DFT results

## In4Ga4Se6TeS (space group Amm2), -1% uniaxial strain along [010]
PBE results
lattice parameter a: 6.437 Å
b: 11.49 Å
c-axis lattice parameter: 11.68 Å
theoretical density: 5.275 g/cm^3
⟨d$_{NN}$⟩: 2.629 Å
shortest center-to-vertex distance in the S coordination polyhedron: 2.335 Å

## WC-type VN (space group P-6m2)
PBEsol results
lattice parameter a: 2.719 Å
c-axis lattice parameter: 2.631 Å
theoretical density: 6.400 g/cm^3
⟨d$_{NN}$⟩: 2.048 Å
experimental value: VN (cubic, Fm-3m): density 6.11 g/cm³